Computed values

| Formula | Case | Method | Remark | Reaction barrier measured from the adsorbed initial state [eV] | ΔE_TS vs. isolated reactants [eV] | Reverse barrier from the adsorbed products [eV] |
|---|---|---|---|---|---|---|
| amorphous SiO2 surface bearing 1.4 free OH groups per square nanometer | etch step (*O)3Si(OH) + HF(g) → (*O)3SiF + H2O(g) (HF replacing OH), Si center with Si-O distances of 1.62, 1.64, 1.64 and 1.66 Å before reaction, 1.62 Å bond cleaved, 1.45 nm² simulation cell | rev-vdW-DF2//r2SCAN+rVV10 | r2SCAN+rVV10 missed its lab check on barriers; one patch of a glass that a learned potential made; one site of one small amorphous model; other bonds change too; the surface is metastable, as it has a lower form | 0.94 | 0.56 | 1.26 |